compound & space group & case & method & remark & isotropic ¹⁷O hyperfine coupling a [MHz] & axial ¹⁷O hyperfine coupling b (A∥ = a + 2b) [MHz] \\
\hline
HfZrO4 (HZO) & Pc, No. 7 & substitutional scandium on the hafnium site (ScHf), polar orthorhombic phase, Hf and Zr in alternate (001) planes, charge 0, spin 1/2, about C1 symmetry, nucleus: O with 1 Hf at 2.02 Å, 1 Zr at 2.12 Å and 1 Sc at 2.16 Å, 2.69 Å from the atom with the most spin & r²SCAN on HSE06 geometries & a lower, rearranged state exists; in a test radical the isotropic part was over 25% off the all-electron value & -10.1 & -11.1 \\